DFT results

r2SCAN run on Ca8Mg2Zn [C2/m] (remark: metallic, and in good metals electrons carry most of the heat) finished: Pugh's ratio B/G = 2.32, longitudinal wave velocity = 4.32 km/s, v_t = 2.26 km/s, mean sound speed = 2.53 km/s, Debye temperature θ_D = 229 K, amorphous limit of the lattice thermal conductivity = 0.46 W/(m K)
HSE06 run on AlRa₃O₅ [I4/mcm, tetragonal] finished: calculated energy gap for one spin direction = 5.80 eV
HSE06 run on ULiCl₅ [C2/c, monoclinic] finished: calculated minimum direct band gap = 3.23 eV
r2SCAN run on RuMgEuH₆ [F4̄3m, cubic] finished: avg. Bader charge (Eu) = 1.44 e, avg. Bader charge (Mg) = 1.69 e, avg. Bader charge (Ru) = -0.14 e, avg. Bader charge (H) = -0.50 e
r2SCAN+rVV10 shifted to the HSE06 gap run on PaCe₃K₃Se₈ [R3̄m, rhombohedral] finished: calculated offset of the absorption onset above the band gap = 0.00 eV, energy at which direct absorption first reaches 10 per micrometre = 4.23 eV, α_dir(589 nm) = 0.84 per μm, η_max of an ideal 0.5 μm thick solar cell (direct transitions only) = 18.2 %
r2SCAN+U run on Ni₂Ra₂CsF₉ [R3m, rhombohedral] finished: calculated minimum direct band gap = 5.24 eV, calculated band gap with SOC = 5.18 eV
r2SCAN+U run on Fe₃Ba₅F₁₉ [I4/m, tetragonal] finished: net spin moment = 0.00 μ_B/atom
r2SCAN+rVV10 run on Ca₂TlCs₂Cl₇ [I4/mmm, tetragonal] finished: m_n* parallel to the (001) plane = 0.86 m₀, electron mass parallel to the c-axis = 1.9 m₀